Calculated properties

At the DFT (r2SCAN) level, MnIn3Mg2S8 (R-3m, No. 166) shows a R at 589 nm of 16.70 %, a real part of the complex refractive index at 589 nm of 2.350, a 589 nm extinction coefficient of 0.249, a real part of the complex refractive index at 193 nm of 2.322 and a 193 nm extinction coefficient of 1.835.

At the PBEsol+SOC level, Co2AuSn (P4/mmm) shows a magnetic moment per atom of 0.30 μB per atom.

At the rev-vdW-DF2 level, FeCd2O3Cl (P4/nmm, No. 129) shows a magnetic moment per atom of 0.59 μB per atom.

According to DFT (r2SCAN), Al2Ga2PAs3 (P3m1, No. 156) has an a-axis length of 3.965 Å, a unit-cell parameter c of 13.05 Å, a density of 4.198 g/cm3 and a mean nearest-neighbor separation of 2.422 Å.

According to r²SCAN+rVV10, C10H4F2O2Te (Pnma) has a theoretical E_g^dir of 2.819 eV.

According to PBEsol+SOC, Co2Pu (Fd-3m, No. 227) (remark: doubtful: the run may have ended in a false, metastable or unconverged electronic or spin state) has a magnetic moment per atom of 0.00 μB per atom.

At the DFT (r2SCAN) level, AlZnCo2Rh2Ti2 (P-4m2, No. 115) shows a DOS near E_F (about ±0.4 eV) of 0.586 states/eV per atom.

According to HISS, C7H4Cl2O (P2_1, No. 4) ((001) biaxial strain, ε = -3%) has a theoretical E_g^dir of 4.156 eV.